DFT results

compound  system  theory  remark  ε_xx^∞ (x ⊥ c)  electronic dielectric constant along [0001]
wurtzite-structure AlN containing 12.5 at.% calcium and 12.5 at.% tin relative to total cations  unstressed, disorder represented by a single Al36Ca6Sn6N48 quasirandom cell  r²SCAN+rVV10  this method missed its lab check  4.76  4.95